orthorhombic Cu4CaCdSi2Te8 (space group Amm2); DFT (r2SCAN); formation energy: -0.3 eV per atom